DFT (r2SCAN) gives P2OSeS (P1) (cell parameters taken from As2OSeS) (remark: doubtful: two programs disagree under PBEsol) a computed band gap of 1.56 eV.
DD-RSH-CAM predicts that Rb2Na2STe (P4mm) has a computed band gap of 3.55 eV.
hybrid DFT (HSE06) predicts that Ta3Ti (P4/nmm) has a computed band gap of 0.00 eV.
DD-RSH-CAM gives MgGeAs2O8 (C2/m) (cell parameters taken from MgGeP2O8) a computed band gap of 6.54 eV.